At the r2SCAN+rVV10 level, Sb substituting for Te (site 2 of 2) in InGa3Te2S2 (space group P3m1) (1 in 8) (remark: doubtful: the moment doesn't fit the electron count, so bands are partly filled on this k-mesh) shows a calculated gap between filled and empty levels of 0.000 eV.
At the DFT-PBE level, CdZnLi2As2 (space group P-4m2) shows a volume of 19.4 Å³/atom.
According to DFT-PBE, a (11-20) slab of PtNi (space group R-3m) (film 6.8 angstroms in thickness) has a work function of 4.80 eV.
According to PBE+D3(BJ), a (010) slab of Zn2Ba3As4 (space group C2/m) (film 4.5 angstroms in thickness) has an ionization potential of 2.67 eV.
According to PW91, a (11-20) slab of MoP (molybdenum phosphide) (space group P-6m2) (film 9.7 angstroms in thickness) (remark: doubtful: it includes the strain energy of another functional's geometry) has a surface energy of 2.37 J/m2.
At the DFT-PBE level, Al2In2SiO8 (space group C2/m) shows a volume of 11.3 Å³/atom.
According to PW91, the (10-10) surface of Hf3As2S3 (space group P-62m) (18.6 Å film) (remark: doubtful: it includes the strain energy of another functional's geometry) has a surface energy of 1.39 J/m2.
At the DFT (LDA) level, a (101) slab of LaSbTe (space group P4/nmm) (film 7.9 angstroms in thickness) shows an ionization potential of 5.21 eV.
At the DFT-PBEsol level, a slab cut parallel to the (001) plane of InAs (indium arsenide) (ca. 14 Å thick, outermost arsenic exchanged for bismuth) (remark: doubtful) shows a density of states within about 0.2 eV of the Fermi level of 0.481 states/eV per atom.
At the HSEsol level, a slab cut parallel to the (11-20) plane of Sb (antimony) (ca. 11 Å thick, outermost antimony exchanged for arsenic) (remark: doubtful: the step to a band edge, which was taken from another method's bands, may not hold here) shows a calculated band gap of 0.15 eV.
At the MACE-MPA-0 (machine-learned potential) level, a (110) slab of chalcopyrite lithium gallium selenide (film 4.2 angstroms in thickness) shows a surface energy of 0.27 J/m2.
According to hybrid DFT (HSE06), the (11-20) surface of Al2NP (space group R3m) (8.6 Å film) has an electron affinity of 4.01 eV.
At the HSE06@PBE level, a (11-20) slab of GaBP2 (space group P3m1) (film 3.5 angstroms in thickness) shows an electron affinity of 4.05 eV.
At the EAM (force field) level, the (001) surface of NiFe (space group Pmma) (4.3 Å film) shows a surface energy of 1.57 J/m2.
According to PET-OMAD-S (machine-learned potential), TaTiSi2 (space group P-6m2) has a volume of 15.1 Å³/atom.
At the DFT (LDA) level, neutral interstitial hydrogen in TiS2 (titanium disulfide) (space group P-3m1) (27-atom host supercell, S-rich regime) (remark: doubtful: it includes the strain energy of another functional's geometry) shows a formation energy of -0.09 eV.
According to DFT-PBEsol, neutral interstitial hydrogen in InPS4 (space group I-4) (periodic cell with 30 atoms) (remark: doubtful: the moment doesn't fit the electron count, so bands are partly filled on this k-mesh) has a net spin moment of the cell of 0.778 μB and a largest spin moment on one atom of 0.164 μB.
At the DFT-PBEsol level, a (001) slab of orthorhombic sodium tetrafluoroborate (film 13.8 angstroms in thickness) shows an electron affinity of 1.34 eV.
According to DFT (r2SCAN), a slab cut parallel to the (0001) plane of SnFe3 (ca. 8 Å thick, outermost tin exchanged for silicon) has a work function of 4.65 eV.
At the DFT-PBEsol level, a (001) slab of LiGaO2 (lithium gallate) (space group P4_12_12) (film 9.6 angstroms in thickness) shows a mean distance to the nearest neighbour of 1.834 Å, a distance between the film's outermost nuclei of 8.155 Å and a shortest distance between two atoms of 1.741 Å.
According to rev-vdW-DF2, a (100) slab of RhLaSi3 (space group I4mm) (film 4.2 angstroms in thickness) (remark: doubtful: it includes the strain energy of another functional's geometry) has a surface energy of 1.40 J/m2.
According to DFT-PBE, the neutral silicon vacancy (site 4 of 4) in SiGe (space group P1) (32-atom host supercell, Si-rich regime) (remark: doubtful: it includes the strain energy of another functional's geometry) has a formation energy of 2.32 eV.
According to DFT-PBE, a (100) slab of theta-alumina (space group C2/m) (film 22.9 angstroms in thickness) has an electron affinity of 2.47 eV. Experiment gives Al2O3 (phase not stated) an electron affinity of 1.35 eV.
According to DFT (r2SCAN), WNb2Ta3C6 (space group P-62m) has a volume of 11.4 Å³/atom.
At the DFT-PBEsol level, a (110) slab of GeO2 (germanium dioxide) (space group C222_1) (film 13.2 angstroms in thickness) shows an electron affinity of 6.32 eV.
According to DFT-PBEsol, a 2D slab of PtHfS2Te2 (space group Pm) (thickness of 2 layers) has a density of states within about 0.2 eV of the Fermi level of 0.254 states/eV per atom.
At the DFT (r2SCAN) level, GaLuO3 (space group R3c) shows a formation energy of -2.92 eV/atom.
At the DFT-PBE level, a (11-20) slab of HgCdSSe (space group R3m) (film 6.3 angstroms in thickness) shows an ionization potential of 5.44 eV.
At the RPBE level, a slab cut parallel to the (100) plane of MoNb (ca. 8 Å thick, outermost molybdenum exchanged for tungsten) shows a work function of 3.67 eV.
According to DFT-PBEsol, a (110) slab of fcc titanium (film 22.9 angstroms in thickness) has a work function of 3.39 eV. Measurements on Ti (P63/mmc) find a work function of 4.1 eV (photoelectric).
According to MACE-MPA-0 (machine-learned potential), a (010) slab of HfZrO4 (HZO) (space group Pc) (film 15.7 angstroms in thickness) has a surface energy of 0.98 J/m2.
According to PET-OMAD-S (machine-learned potential), CdZnTe2 (space group P3m1) has a volume of 31.1 Å³/atom.